First-principles data

Within Meep, on r²SCAN, C3 Nb2 Ta1 in C2/m (gap: HSE06, wavelength: 343, period: 94, width: 28, height: 141) is found to have a wire grid polarizer contrast ratio at 343 nm of 28.8 dB and a transmittance of the wire-grid polariser at a wavelength of 343 nm of 66 %.